Calculated properties

With r2SCAN with semicore states, we obtain for an O atom (bonded to 2 In and 1 Zn at 1.89 to 2.16 Å) in non-crystalline In-Zn oxide of metal composition In:Zn = 2:1 (defect-free, quenched sample 4) (remark: such values missed their lab check; a learned potential made the glass) a quadrupole coupling C_Q of ¹⁷O of 3.42 MHz. With r2SCAN+rVV10, we obtain for a surface Hf atom (bonded to 5 O, and to S of the adsorbate; 1.7 Å below the adsorbate-free surface's top heavy atom) beside reacted EtSH (split into C2H5S (on Hf) and H (on O)) on bare non-crystalline HfO2 (coverage 0.84 per nm²) (remark: one small patch, and a learned potential made the glass; other products may be lower) a shortest bond length Hf-O of 2.03 Å, a longest bond length Hf-O of 2.23 Å and a bond length Hf-S (to the adsorbate) of 2.46 Å. Calculations on the band of the bend of OH bonded to Si (mixed with the Si-O stretch of OH bonded to Si; 2 modes per cell) at the reacting site before the step O-SiMe3* + MgCp2 → O-Mg(C5H5)* + Si(C5H5)Me3 (earlier: SiMe3(NMe2) binds at O-H and loses NMe2 as HNMe2) on α-cristobalite SiO2(101) surface with 4.9 single silanol groups per nm² (1.6 nm² cell) with DFT-PBEsol (remark: such values missed their lab check in r2SCAN+rVV10) yield a harmonic wavenumber (intensity-weighted mean) of 885 cm-1. Calculations on a Zn atom (bonded to 4 O; 3.45 Å from the defect) at an O vacancy (charge 0; the missing O was bonded to 2 Ga and 1 Zn; nearest metals Ga at 1.6 Å, Ga at 1.9 Å, Zn at 2.6 Å, Ga at 3.0 Å and Ga at 3.1 Å) in amorphous In-Ga-Zn-O (In:Ga:Zn = 1:2:1) with DFT-r2SCAN (remark: such values missed their lab check; a learned potential made the glass) yield a quadrupole coupling C_Q of ⁶⁷Zn of -37.3 MHz and a field-gradient asymmetry η of 0.20. With DFT-HSE06, we obtain for the gallium–oxygen complex (Ga(Al)–O(i)) in alpha-Al2O3 (charge +1, spin 1/2, about C1 symmetry, nucleus: O with 3 Al at 1.87 to 1.99 Å and 1 Ga at 1.90 Å, 2.36 Å from the atom with the most spin) a principal ¹⁷O hyperfine value (smallest in size) of -1.69 MHz, a principal ¹⁷O hyperfine value (middle in size) of -1.73 MHz, a principal ¹⁷O hyperfine value (largest in size) of -19.4 MHz and a core-polarization part of the isotropic ¹⁷O hyperfine coupling of 4.49 MHz. With ωB97M-V/SMD//B3LYP-D4 with no outer waters, we obtain for the aqueous conversion of [Y(C2H4NO2)(OH)(H2O)5]⁺ (dodecahedral, singlet, ligand bound by 1 amine N and 1 carboxyl O) to [Y(C2H4NO2)(OH)(H2O)6]⁺ (square antiprismatic, singlet, ligand bound by 1 carboxyl O) (balanced by liquid water; ligand, in any protonation state: glycinate) (remark: not checked against measurements) a standard Gibbs energy change at 25 °C of 18.1 kJ/mol. With PBEsol ΔSCF on r2SCAN+rVV10 geometries, we obtain for a C atom (in C3H9Si; bonded to 3 H and Si; one of 3 alike) of reacted SiMe3Cl (split into C3H9Si (on O) and Cl (on La)) on hydroxylated hexagonal La2O3(0001) (10.0 OH/nm²) (coverage 0.83 per nm²) (remark: not checked against measurements; one of several forms of this termination; the surface is metastable, as it has a lower form; other products may be lower; a little less sure, as it converged slowly) a core-level C 1s binding-energy shift (relative to C bonded to 3 H and Si in gaseous SiMe3Cl) of -2.37 eV. Calculations on the arsenic–fluorine complex (As(N)–F(i)) in wurtzite GaN (charge 0, spin 1/2, about Cs symmetry, nucleus: As with 1 F at 2.15 Å and 4 Ga at 2.30 to 2.40 Å, part of the defect and with the most spin) with PBEsol on HSE06 geometries (remark: this charge is never the stable one) yield a quadrupole coupling eQVzz/h of ⁷⁵As of 219 MHz and a net spin on the atom (in its Voronoi cell) of 0.333 electrons.